Computed values

elementary step CH$_2$C(CH$_2$)N* → CH$_2$C(CH)N* + H* on the Al/Cu-terminated η2-CuAl(001) surface, with cell axes ordered b < c < a by RPBE//rev-vdW-DF2 (remark: not checked against measurements; the surface itself rearranges) -> surface reaction energy ΔE, each adsorbate in its own cell 1.22 eV